Calculated properties

When Ru-site Fe (Fe_{Ru}) (7-fold site) in trigonal Ru3Co4Ge2Si2 (P3m1) (sublattice concentration 1/9) is calculated with DFT (PBEsol), the ΔE_sub is -0.29 eV.
We ran hybrid DFT (HSE06) on a (100) slab of orthorhombic potassium bisulfide (Cmcm) (9.3 Å thick film) and found that its slab thickness between the outermost nuclei is 9.060 Å and its minimum atomic pair distance r_min is 1.336 Å.
We ran PET-MAD-S 1.6 (machine-learned potential) on monoclinic FrAlPo2 (C2/c) (remark: doubtful: it relaxed to a cell whose proportions differ from the given one's by over 8%) and found that its G_VRH is 6.34 GPa, its modulus of elasticity (Hill average) is 15.34 GPa, its Poisson's ratio (Hill) is 0.210, its isotropic aggregate VP is 1.708 km s⁻¹, its transverse sound velocity vt of the polycrystalline aggregate is 1.035 km s⁻¹ and its elastic Debye temperature θD is 94.44 K.
We ran DFT (PBEsol) on orthorhombic K3AgH4 (Imm2) and found that its formation energy per atom is -0.13 eV/atom.
When the (100) surface of La4Ag3Sn (I4/mmm) (10.8 Å film) is calculated with DFT (r2SCAN), the mean nearest-neighbor separation is 3.165 Å, the slab thickness between the outermost nuclei is 8.331 Å and the minimum atomic pair distance r_min is 3.122 Å.
We ran hybrid DFT (HSE06) on Zn-site Cd (Cd_{Zn}) in orthorhombic ScAg2ZnF7 (Imm2) (sublattice concentration 1/4) and found that its calculated widest gap in the density of states around EF is 3.858 eV and its calculated electronic gap between occupied and empty levels is 3.858 eV.
We ran DFT (r2SCAN) on triclinic CoNi2B (P1) and found that its density of states within about 0.4 eV of the Fermi energy is 0.769 states/eV per atom, its near-EF spin polarization is -48.54 % and its maximum atom-resolved spin moment is 1.835 μB.
We ran DFT (PBEsol) on the (11-20) surface of W4Mo3 (R3m) (4.4 Å film) and found that its density of states within about 0.2 eV of the Fermi energy is 1.015 states/eV per atom.
We ran DFT (PBEsol) on tetragonal Pt4InP (P4/mmm) and found that its density of states within about 0.4 eV of the Fermi energy is 0.324 states/eV per atom.
When NdSBr (P21/c) is calculated with MACE-MPA-0 (machine-learned potential), the formation energy per atom is -2.10 eV/atom.
We ran PET-OMAD-S (machine-learned potential) on the (010) surface of Ta2Ti3C5 (Immm) (8.7 Å film) and found that its surface energy is 1.90 J m⁻².
When cubic TiNiCo6 (Fm-3m) is calculated with EAM (force field), the cell volume per atom is 11.9 Å^3/atom.
We ran DFT (LDA) on tetragonal Zn4Cd3InGa4 (I4mm) (remark: doubtful: it includes the strain energy of another functional's geometry) and found that its formation energy per atom is 0.09 eV/atom.
When a (100) slab of tetragonal ZrTi3N4 (I4/mmm) (4.3 Å thick film) is calculated with DFT (PBEsol) (remark: doubtful), the density of states within about 0.2 eV of the Fermi energy is 0.478 states/eV per atom.
When a (010) slab of fergusonite gadolinium niobate (5.5 Å thick film) is calculated with DFT (PBEsol), the net magnetization is 1.17 μ_B/atom.
When a (100) slab of tetragonal Hf2In5 (P4/mbm) (5.1 Å thick film) is calculated with WC (remark: doubtful: it includes the strain energy of another functional's geometry), the surface energy is 1.13 J m⁻².